Computed values

| Compound | Case | Method | avg. NN distance rNN [Å] | Thickness between the outermost atoms [Å] | Average layer-to-layer distance [Å] |
|---|---|---|---|---|---|
| gray As | free-standing 2D crystal, layer count 3 | rev-vdW-DF2 | 2.538 | 8.558 | 3.607 |